When a two-dimensional structure of In₃Al₂GaSe₆ (+0.75% biaxial strain in its plane) is calculated with WC (remark: doubtful), the electron affinity is 4.40 eV. We ran LDA on a two-dimensional structure of Sn₄S₅Se₃ (+1% uniaxial strain in its plane, at right angles to a shortest lattice vector) (remark: doubtful) and found that its electron affinity is 5.40 eV. When a two-dimensional structure of GeO is calculated with PBEsol, the electron affinity is 2.80 eV. When a two-dimensional structure of Ge₂PBr (+1.2% biaxial strain in its plane) is calculated with LDA, the electron affinity is 4.88 eV.